zinc-blende GaAs, Mg_Ga-Si_As associate
functional: DFT-HSE06
net spin moment (charge 0): 0 μB
net spin moment (charge -1): 1 μB
net spin moment (charge -2): 0 μB

Ca3(BO3)2 (R-3c), N on O's site, in the growth that favours it most
functional: r²SCAN with HSE06 band edges
formation energy with Fermi level in mid gap: 1.79 eV

(010) Cu2V2O7 surface (P-1, no. 2), outermost layer O, subsurface O and Cu2O
functional: DFT-r2SCAN
empty surface states below conduction bottom: 0.19 eV
tensile surface stress averaged over directions: 1.0 N/m

BaTe (P63/mmc, no. 194), N_Te defect, in the growth that favours it most
functional: r²SCAN+rVV10 with HSE06 band edges
remark: further charges may be stable
formation energy with Fermi level at valence band top (charge +2): 1.37 eV
formation energy with Fermi level at valence band top (charge +1): 1.36 eV
formation energy with Fermi level at valence band top (charge -1): 3.88 eV

TbBi2O4Br (P4/mmm, no. 123), N_O defect
functional: DD-RSH-CAM
remark: 4f levels left out
transition level above valence band (+3/+2): 1.49 eV
transition level below conduction band (+3/+2): 1.35 eV

(11-20) delafossite AgAlO2 surface (R-3m, no. 166), outermost layer AgAlO2, subsurface AgAlO2, from the bulk band edges
functional: DFT-HSE06
electron affinity: 3.04 eV

(010) heterosite FePO4 surface, outermost layer O, subsurface FePO2, from the bulk band edges
functional: DFT-HSE06
electron affinity: 5.71 eV

(001) MgGaN surface (P4/nmm, no. 129), outermost layer Mg, subsurface N
functional: DFT-r2SCAN
outer atoms move out from slab middle (Mg): -0.06 Å

HfZrO4 (Pc, no. 7), La_Hf-Sc_Hf associate, an ordered alloy
functional: PBE0
remark: the host may rearrange around La_Hf–Sc_Hf(0)
transition level above valence band (0/-2): 1.69 eV

MgCdZn2Te4 (I-42m, no. 121), Co_Mg defect
functional: r²SCAN+rVV10 with HSE06 band edges
remark: further charges may be stable
transition level above valence band (0/-1): 1.62 eV
transition level below conduction band (0/-1): 0.62 eV

(110) pyrochlore Sc2Si2O7 surface (Fd-3m, no. 227), outermost layer half a plane of ScSi, subsurface 2 O, from the bulk band edges
functional: DFT-HSE06
electron affinity: 1.86 eV

InVO4 (Cmcm), Mo on V's site
functional: DD-RSH-CAM
remark: further charges may be stable
transition level above valence band (+1/0): 4.71 eV
transition level below conduction band (+1/0): 1.67 eV

Sn(IO3)4 (P-1, no. 2), Cl_O defect, site 2i at 0.27 0.14 0.55
functional: r²SCAN+rVV10 with HSE06 band edges
zero phonon line (hole capture at charge -1): 2.27 eV
relaxation energy (hole capture at charge -1): 0.85 eV
mean phonon energy (hole capture at charge -1): 49 meV
classical barrier to nonradiative capture (hole capture at charge -1): 0.59 eV
emission peak if radiative (hole capture at charge -1): 1.42 eV
emission width at 300 K (hole capture at charge -1): 0.56 eV

(001) HoRu2SiC surface (Cmcm, no. 63), outermost layer Ru, subsurface C
functional: DFT-r2SCAN
work function: 4.57 eV

(100) SrPtAuSn2 surface (P4/nmm, no. 129), outermost layer SrPtAuSn2, subsurface SrPtAuSn2
functional: DFT-r2SCAN
outer atoms move out from slab middle (Sr): -0.22 Å
outer atoms move out from slab middle (Pt): -0.22 Å
outer atoms move out from slab middle (Au): -0.18 Å

Ba2VSi2O8 (P4bm), (110) surface, ending in SiO over 2 O, from the bulk band edges
functional: r²SCAN+U
ionization energy: 5.30 eV

(001) ScMnFe surface (Imma, no. 74), outermost layer 2 Fe, subsurface Sc
functional: DFT-r2SCAN
work function: 3.82 eV

(101) CeRuB2 surface (Pnma, no. 62), outermost layer Ru, subsurface 2 Ce
functional: DFT-r2SCAN
tensile surface stress averaged over directions: 2.6 N/m

Rb3AuGe4 (Pmmn, no. 59), N_Ge defect, site 4f at 0.55 0.25 0.56, in the growth that favours it most
functional: r²SCAN with HSE06 band edges
formation energy with Fermi level at valence band top (charge +1): 1.58 eV

AgZn3InS5 (P1), Al on Zn's site, site 1a at 0.5 0.94 0.79, in the growth that favours it most
functional: r²SCAN with HSE06 band edges
remark: further charges may be stable
formation energy with Fermi level in mid gap: 0.03 eV

AgInS2 (R-3m), interstitial Ag
functional: DFT-HSE06
transition level above valence band (+1/0): 0.90 eV
transition level below conduction band (+1/0): 0.01 eV

anti-CdI2-type Ag2F, dilute Mg_Ag defect
functional: DFT-r2SCAN
heat of solution at saturation: 3.35 eV
change of volume: 4.2 Å³ per solute atom

WMoTe2Se2 (P-6m2), Se vacancy
functional: DFT-HSE06
remark: further charges may be stable
transition level above valence band (0/-1): 0.81 eV
transition level below conduction band (0/-1): 0.25 eV

NaGaO2 (Pna21, no. 33), Va_Na defect
functional: DFT-HSE06
transition level above valence band (0/-1): 0.98 eV
transition level below conduction band (0/-1): 3.67 eV